First-principles data

When YScInN3 (P3m1) (-0.8% biaxial strain in the (11-20) plane) is calculated with MACE-MPA-0 (machine-learned potential), the energy difference ΔE with respect to the unstrained lattice is 1.758 meV per atom and the mean in-plane stress (negative in compression) is -2.708 GPa. We ran PET-OMat-S (machine-learned potential) on InGa2Al2N5 (Cm) (+1.6% uniaxial strain along [001]) and found that its energy difference ΔE with respect to the unstrained lattice is 1.512 meV per atom and its uniaxial stress (tension positive) is 2.575 GPa. When tungsten mononitride (P63mc) (+2.4% biaxial strain in the (10-10) plane, other dimensions held) is calculated with PET-OMat-S (machine-learned potential), the energy difference ΔE with respect to the unstrained lattice is 30.52 meV per atom and the mean in-plane stress (negative in compression) is 16.28 GPa. We ran DFT (PBE) on Cd2HgZnS4 (P3m1) (-1% uniaxial strain along [11-20]) and found that its energy difference ΔE with respect to the unstrained lattice is 0.398 meV per atom and its uniaxial stress (tension positive) is -0.514 GPa. We ran PET-OMat-S (machine-learned potential) on BaPSe3 (P21/c) (-0.8% uniaxial strain along [001]) and found that its energy difference ΔE with respect to the unstrained lattice is 0.201 meV per atom and its uniaxial stress (tension positive) is -0.267 GPa. When InBi (F-43m) (-1.6% biaxial strain in the (110) plane) is calculated with DFT (PBE), the energy difference ΔE with respect to the unstrained lattice is 3.138 meV per atom and the mean in-plane stress (negative in compression) is -0.820 GPa. When KBiTe2 (R-3m) (+1.6% biaxial strain in the (0001) plane, other dimensions held) is calculated with DFT (r2SCAN), the energy difference ΔE with respect to the unstrained lattice is 3.959 meV per atom and the mean in-plane stress (negative in compression) is 1.027 GPa. When ScCu2InO4 (C2/m) (-3% biaxial strain in the (010) plane) is calculated with DFT-LDA, the energy difference ΔE with respect to the unstrained lattice is 23.40 meV per atom and the mean in-plane stress (negative in compression) is -9.827 GPa.